dried amorphous SiO2, with strained, exposed Si and 1.4 free OH per nm², C atom (in C7H5CoO2; bonded to O and Co) of reacted CoCp(CO)2 (inserted into a surface Si-O bond), coverage 0.69 per nm²; r2SCAN+rVV10 (remark: one small patch, and a learned potential made the glass; the surface is metastable, as it has a lower form; other products may be lower); internuclear distance of the carbon-oxygen bond: 1.15 angstrom; internuclear distance of the carbon-cobalt bond: 1.71 angstrom; height h above the top non-H atom of the adsorbate-free slab: 0.6 angstrom
amorphous InGaZnO4 with one added water molecule (intact or forming two hydroxyl groups), at a site beside a void where it rests at charge 0 as two hydroxyls, with O bonded to Zn at 2.01 Å, Zn at 2.06 Å, In at 2.20 Å, and O bonded to Ga at 2.02 Å, In at 2.12 Å, Fermi level at the conduction band minimum, against water vapour; HSE06 (remark: a learned potential made the glass; not checked against measurements, and a related check on crystals missed; without dispersion; one site in one model); E_form, charge state 0: -0.81 eV